DFT results

transition-state theory on HSE06-D3(BJ)//r²SCAN+rVV10 gives the etch step (*O)ZrF3 + HF(g) → *OH + ZrF4(g) (HF breaking the last Zr-O back bond; once the site has reacted with 2 HF; Zr in place of the reacting Si atom; the site also has a dative bond to *OH) on hydroxylated (101) face of α-cristobalite (SiO₂) bearing 4.9 Q³ silanols per nm² (1.63 nm² cell) (remark: r2SCAN+rVV10 missed its lab check on barriers; the products lie above the transition state; the saddle may be that of another motion) a log₁₀[r(1 Torr, 25 °C)/s⁻¹] for reaction from the gas phase (r per free site) of -2.4, a log₁₀[r(1 Torr, 250 °C)/s⁻¹] for reaction from the gas phase (r per free site) of -0.6, a log₁₀[r(1 Torr, 600 °C)/s⁻¹] for reaction from the gas phase (r per free site) of 0.5, a log10 of the rate constant in s⁻¹ for reaction from the adsorbed state at 25 °C of -1.0, a log10 of the rate constant in s⁻¹ for reaction from the adsorbed state at 250 °C of 4.4 and a log10 of the rate constant in s⁻¹ for reaction from the adsorbed state at 600 °C of 7.3.
detailed balance with unit sticking on optB88-vdW//rev-vdW-DF2 predicts that Al(Me-amd)Cl2 adsorbed on Al/Cu-terminated η2-CuAl(001) (axes b < c < a) (Me-amd: N,N'-dimethylacetamidinate) (remark: the same calculation in rev-vdW-DF2 missed its lab check on binding energies) has a log₁₀ of the desorption rate coefficient in s⁻¹ at 200 °C of -2.4, a log₁₀ of the desorption rate coefficient in s⁻¹ at 300 °C of 1.4 and a log₁₀ of the desorption rate coefficient in s⁻¹ at 400 °C of 4.1.
HSE06 on r²SCAN geometries gives an extra Ti atom in amorphous SiOₓ with x = 1.5 (charge +2, Fermi level at mid-gap, mean over cells' lowest sites) (remark: not checked against measurements; the glass is a bond-switching model; the glass settled further in some cells) a solution energy relative to a free Ti atom of -1.89 eV.
PBEsol ΔSCF on r²SCAN+rVV10 geometries gives a surface Y atom (bonded to 5 O, and to 2 O of the adsorbate; 1.4 Å below the adsorbate-free surface's top heavy atom) beside reacted acetylacetone (enol) (split into C5H7O2 (on Y) and H (on O)) on hydroxylated bixbyite Y2O3(111), with 3.1 bridging OH per nm² (coverage 0.52 per nm²) (remark: its lab check passed, but had no case like this; other products may be lower; less sure for a transition metal in a compound) an Y 3d5/2 chemical shift referenced to the substrate's own Y 3d5/2 line of 0.61 eV.